DFT results

GaBiSe2 (P-1), on the lattice of GaBiS2 / PBEsol / near-Fermi-level density of states (DOS, window half-width ≈ 0.4 eV) 0.151 states/eV per atom
SnIn7Pt4Rh2 (Pm, monoclinic) / SG4 / near-Fermi-level density of states (DOS, window half-width ≈ 0.4 eV) 0.500 states/eV per atom
Sn2Si5C4Ge3 (R3m) / r2SCAN+rVV10 / near-Fermi-level density of states (DOS, window half-width ≈ 0.4 eV) 0.170 states/eV per atom
Zr4S5Te3 (Pm) / MS-PBEl / near-Fermi-level density of states (DOS, window half-width ≈ 0.4 eV) 0.164 states/eV per atom
Ni3GeSe4 (Fmm2, orthorhombic) / r2SCAN / near-Fermi-level density of states (DOS, window half-width ≈ 0.4 eV) 0.768 states/eV per atom
FeIr3 (Cmcm, orthorhombic), +1% equibiaxial strain in (001) / N12 / near-Fermi-level density of states (DOS, window half-width ≈ 0.4 eV) 1.159 states/eV per atom / maximum atom-resolved spin moment 2.212 Bohr magnetons
Sc2HfLa6 (C2/m, monoclinic), C2/m ordered phase, 67% dissimilar pairs / HSE06 / near-Fermi-level density of states (DOS, window half-width ≈ 0.4 eV) 1.012 states/eV per atom
Co3FeTi12 (C2/m, monoclinic), -1% equibiaxial strain in (001) / PBEsol / near-Fermi-level density of states (DOS, window half-width ≈ 0.4 eV) 1.184 states/eV per atom / elastic strain energy 2.437 meV atom⁻¹ / average in-plane normal stress (+ tensile, − compressive) -2.323 GPa
MnV3Zn2O8 (R-3m, rhombohedral), +1.5% equibiaxial strain in (0001) / r2SCAN (remark: doubtful: the cells may be in different spin or electronic states, so their differences needn't come from the stated change) / near-Fermi-level density of states (DOS, window half-width ≈ 0.4 eV) 0.344 states/eV per atom
Al2TaTi3N2 (P3m1, trigonal) / r2SCAN / near-Fermi-level density of states (DOS, window half-width ≈ 0.4 eV) 0.404 states/eV per atom
HfTi3Se8 (C2/m) / vdW-DF2 / near-Fermi-level density of states (DOS, window half-width ≈ 0.4 eV) 0.290 states/eV per atom
Al3B5N5P3 (P3m1) / rev-vdW-DF2 / near-Fermi-level density of states (DOS, window half-width ≈ 0.4 eV) 0.292 states/eV per atom